compound; symmetry; system; functional; volume [Å³ per atom]
RuAl₂; #139; -1% biaxial strain in the (001) plane; GGA-PBEsol; 14
ordered Sc₀.₂₅In₀.₇₅N; #221; -1.5% biaxial strain in the (001) plane; GGA-PBE; 13
NaLiAs₂Se₄; #8; +2% uniaxial strain along [010]; PET-OMAD-S (machine-learned potential); 23
MoRuSe₂Te₂; #10; at 2 GPa; GGA-PBE; 21
Cu₃TaAs₂I₂; #35; -; PW91; 26
CaMgOS; P21/m; Pm order with 50% unlike pairs; BLYP; 17
TaVMoP₃; #174; -; GGA-PBEsol; 14
Hf3TiN4; Pm-3m; -1% biaxial strain in the (111) plane; r²SCAN; 11